{"compound": "CaPbCu4O6", "space_group": "P21/m, No. 11", "method": "PBEsol+D3(BJ)", "remark": "doubtful: it includes the strain energy of another functional's geometry", "formation energy per atom [eV per atom]": -1.0}
{"compound": "Ba2LaCoO6", "space_group": "Fm-3m, No. 225", "system": "+2% biaxial strain in the (001) plane, other dimensions held", "method": "GAM", "remark": "doubtful: this method may have relaxed the cell to another structure than the given one", "net magnetic moment μ [Bohr magnetons per atom]": 0.2}
{"compound": "NbTa2W8", "space_group": "C2/m, No. 12", "method": "DFT-PBEsol", "compression modulus [GPa]": 288}
{"compound": "Fr4K2ICl5", "space_group": "P-3m1, No. 164", "system": "at 6 GPa", "method": "DFT-HSE06", "average volume per atom [Å³ per atom]": 34}
{"compound": "Au5Ni4", "space_group": "C2/m, No. 12", "system": "spins ferromagnetic", "method": "DFT-r2SCAN", "D(E) averaged from about 0.4 eV below to about 0.4 eV above E_F [states/eV per atom]": 1.038, "max. atomic spin moment m_s [μB]": 0.490}
{"compound": "CaPt2AlSi", "space_group": "P4/nmm, No. 129", "method": "DFT-PBEsol", "D(E) averaged from about 0.2 eV below to about 0.2 eV above E_F [states/eV per atom]": 0.568, "Hill-averaged shear modulus G_H [GPa]": 18.83, "stiffness matrix element C11 [GPa]": 155.6, "stiffness matrix element C12 [GPa]": 91.79, "stiffness matrix element C13 [GPa]": 119.1, "stiffness matrix element C33 [GPa]": 203.4}
{"compound": "Cu2Ni", "space_group": "P-3m1, No. 164", "method": "PET-OMat-S (machine-learned potential)", "formation energy per atom [eV per atom]": 0.0}
{"compound": "YGaN2", "space_group": "R-3m", "method": "GW (G0W0 from HSE06)", "calculated minimum direct band gap [eV]": 3.082}
{"compound": "W2S2SeTe", "system": "2D slab", "method": "evGW0@r2SCAN", "calculated band gap [eV]": 2.4}
{"compound": "Pt2Al3", "space_group": "P-3m1, No. 164", "system": "+1.2% uniaxial strain along [0001]", "method": "SCAN", "D(E) averaged from about 0.2 eV below to about 0.2 eV above E_F [states/eV per atom]": 0.164}
{"compound": "ZrSiS4", "space_group": "I41/amd, No. 141", "method": "PET-OMat-S (machine-learned potential)", "average volume per atom [Å³ per atom]": 22}
{"compound": "MnPd5Si", "space_group": "P4/mmm, No. 123", "system": "+3.6% biaxial strain in the (001) plane, other dimensions held", "method": "DFT-PBEsol", "calculated band gap [eV]": 0.0}
{"compound": "CdHg4Te5", "space_group": "I-4, No. 82", "method": "vdW-DF2", "average volume per atom [Å³ per atom]": 41}
{"compound": "rock-salt strontium monoxide", "space_group": "Fm-3m, No. 225", "system": "+1% biaxial strain in the (110) plane", "method": "DD-r2SCANH", "calculated minimum direct band gap [eV]": 5.989, "lab value": "unstrained SrO (NaCl structure, Fm-3m): smallest direct gap = 5.79 eV (2 K, at X)"}
{"compound": "silver gallium ditelluride", "space_group": "P3m1, No. 156", "method": "DFT-r2SCAN", "D(E) averaged from about 0.2 eV below to about 0.2 eV above E_F [states/eV per atom]": 0.349, "mean Fermi speed [10⁵ m/s]": 4.590}
{"compound": "ZrNbW4Cr2N4", "space_group": "I4mm, No. 107", "system": "+2.4% uniaxial strain along [001], other dimensions held", "method": "DFT-PBEsol", "D(E) averaged from about 0.4 eV below to about 0.4 eV above E_F [states/eV per atom]": 0.371, "stress along the uniaxial loading direction (positive for tension) [GPa]": 11.83}